## RaCaPd2O6 (P3m1, No. 156)
r²SCAN results
hole effective mass (harmonic mean over directions): 2.732 m₀

## MgAg2SiS4 (P-42m, No. 111)
r²SCAN results
hole effective mass (harmonic mean over directions): 1.130 m₀
G_H: 18.75 GPa
Hill-averaged Young's modulus: 51.24 GPa
elastic stiffness c11: 80.57 GPa
elastic stiffness c12: 57.22 GPa